Calculated properties

We ran PBEsol on HSE06 geometries on Y on the Si site (Y_Si) in beta-Si3N4 (P6_3/m, #176) (charge -2, spin 1/2, about Cs symmetry, nucleus: N with 2 Si at 1.62 to 1.65 Å and 1 Y at 2.11 Å, 2.11 Å from the atom with the most spin, mean of 2 alike) (remark: this charge is never the stable one) and found that its isotropic ¹⁴N hfcc is 8.43 MHz, its dipolar hyperfine coupling T of ¹⁴N (A∥ = A_iso + 2T) is 0.95 MHz and its integrated spin magnetization in the atom's Voronoi volume is 0.035 electrons. When a vacancy–Si defect pair (V_Ga–Si_Ga) in wurtzite GaN (P6_3mc, #186) (charge 0, spin 1, about C1 symmetry, nucleus: N with 3 Ga at 1.92 to 1.93 Å, with the most spin) is calculated with HSE06 (remark: the ground state is unsure), the isotropic ¹⁴N hfcc is 18.2 MHz, the dipolar hyperfine coupling T of ¹⁴N (A∥ = A_iso + 2T) is 19.2 MHz, the CQ(¹⁴N) is 4.22 MHz, the quadrupolar asymmetry parameter ηQ is 0.04, the integrated spin magnetization in the atom's Voronoi volume is 0.850 electrons and the Ns↑ − Ns↓ in the atom's PAW sphere is 0.024 electrons. When a H–O defect pair (H_i–O_N) in wurtzite AlN (P6_3mc, #186) (charge +1, spin 1/2, about Cs symmetry, nucleus: N with 4 Al at 1.89 to 1.91 Å and 1 H at 2.08 Å, 2.08 Å from the atom with the most spin, mean of 2 alike) is calculated with r2SCAN on HSE06 geometries (remark: this charge is never the stable one; in a test radical the isotropic part was over 25% off the all-electron value), the isotropic ¹⁴N hfcc is 17.5 MHz and the dipolar hyperfine coupling T of ¹⁴N (A∥ = A_iso + 2T) is 4.86 MHz.